DFT results

Formula, Space group, Method, Remark, Result, expt.
fcc In, -, MACE-MPA-0 (machine-learned potential), -, Voigt–Reuss–Hill shear modulus 3.28 GPa; Young's modulus (Voigt–Reuss–Hill average) 9.47 GPa; single-crystal elastic constant C11 31.07 GPa; single-crystal elastic constant C12 28.15 GPa; single-crystal elastic constant C44 5.58 GPa, "In (I4/mmm): Young's modulus 10.8 GPa (in tension); In (tetragonal, I4/mmm): shear modulus 3.8 GPa"
RbAu3Se2, P-3m1, vdW-DF-cx, doubtful: it relaxed to a cell whose proportions differ from the given one's by over 8%, Voigt–Reuss–Hill shear modulus 12.96 GPa; Young's modulus (Voigt–Reuss–Hill average) 33.34 GPa; single-crystal elastic constant C11 45.14 GPa; single-crystal elastic constant C12 21.38 GPa; single-crystal elastic constant C13 19.11 GPa, -
rock-salt CuCl, -, GFN1-xTB (tight binding), -, Voigt–Reuss–Hill shear modulus 25.37 GPa; Young's modulus (Voigt–Reuss–Hill average) 69.22 GPa; single-crystal elastic constant C11 140.4 GPa; single-crystal elastic constant C12 57.28 GPa; single-crystal elastic constant C44 18.03 GPa, "CuCl (F-43m): Young's modulus 24.8 GPa; CuCl (zincblende, F-43m): shear modulus 8.78 GPa (Hill average from single-crystal stiffnesses, ultrasonic pulse)"
CaZnFe4O8, R3m, rigid-ion Morse (force field), -, Voigt–Reuss–Hill shear modulus 63.04 GPa; Young's modulus (Voigt–Reuss–Hill average) 169.5 GPa; single-crystal elastic constant C11 278.2 GPa; single-crystal elastic constant C12 130.5 GPa; single-crystal elastic constant C13 130.2 GPa; single-crystal elastic constant C33 292.5 GPa, -
WMoN2, P3m1, PET-OMat-S (machine-learned potential), -, Voigt–Reuss–Hill shear modulus 205.5 GPa; Young's modulus (Voigt–Reuss–Hill average) 519.7 GPa; single-crystal elastic constant C11 618.2 GPa; single-crystal elastic constant C12 252.1 GPa; single-crystal elastic constant C13 209.7 GPa; single-crystal elastic constant C33 737.4 GPa, -
MgHg2ZnTe4, Pmm2, SevenNet-0 (machine-learned potential), -, Voigt–Reuss–Hill shear modulus 11.30 GPa; Young's modulus (Voigt–Reuss–Hill average) 30.75 GPa, -
Co, Fd-3m, MEAM (force field), -, Voigt–Reuss–Hill shear modulus 88.23 GPa; Young's modulus (Voigt–Reuss–Hill average) 227.8 GPa; single-crystal elastic constant C11 280.6 GPa; single-crystal elastic constant C12 131.9 GPa; single-crystal elastic constant C44 98.89 GPa; Poisson's ratio νH in the Hill approximation 0.291, "Co (P63/mmc): shear modulus 79.3 GPa, Young's modulus 211 GPa (in tension); Co (hexagonal, P63/mmc): Poisson's ratio 0.31"
ZrSi3C2Ge2, Cm, MACE-MPA-0 (machine-learned potential), -, Voigt–Reuss–Hill shear modulus 38.56 GPa; Young's modulus (Voigt–Reuss–Hill average) 102.4 GPa; Poisson's ratio νH in the Hill approximation 0.328; longitudinal wave speed cL in a polycrystal 5.625 km/s; S-wave velocity of the polycrystalline material 2.845 km/s; elastic Debye temperature θD 384.9 K, -